Crystal	Case	Method	Remark	Final-state energy minus the summed energies of the lone neutral dangling bond, gas-phase H2 and a hole at the In0.5Ga0.5As valence band edge [eV]
near-interface Ga dangling bond with three As back-bonds at Al2O3/In0.5Ga0.5As(110)	0.8 Å into the In0.5Ga0.5As from interface 2, the lower (110) face of In0.5Ga0.5As against Al2O3, total charge +1, reaction: Ga-H + H on an anion → bare Ga + H2	r2SCAN	one path at one site in one model; an end point may not be fully relaxed; not checked against measurements	-0.92